Calculated properties

Calculations on gaseous MoF3Cl2 (name: dichlorotrifluoromolybdenum) with G0W0@ωB97X-D3(BJ)//ωB97X-D3(BJ) (remark: not checked against measurements) yield a negative of the energy of occupied level 1 relative to vacuum, counted from the highest, degenerate levels grouped of 10.1 eV, a negative of the energy of occupied level 2 relative to vacuum, counted from the highest, degenerate levels grouped of 11.8 eV, a negative of the energy of occupied level 3 relative to vacuum, counted from the highest, degenerate levels grouped of 12.2 eV, a negative of the energy of occupied level 4 relative to vacuum, counted from the highest, degenerate levels grouped of 13.1 eV, a negative of the energy of occupied level 5 relative to vacuum, counted from the highest, degenerate levels grouped of 13.3 eV and a negative of the energy of occupied level 6 relative to vacuum, counted from the highest, degenerate levels grouped of 13.4 eV. Calculations on a shorted capacitor of wurtzite Al0.67Sc0.33N (0001) between Ti-ended TiN(111) electrodes (8 cation planes thick, ordered alloy with zigzag chains of the rarer cation, rock-salt TiN strained to fit the film, single domain, with In in place of all the outermost cations at its top interface, polarized toward the top interface) with r2SCAN+rVV10 (remark: not checked against measurements; the electrode is strained by up to 5.6%; an interface reacted) yield an out-of-plane polarisation at the film centre normalised to the bulk value of 102 %.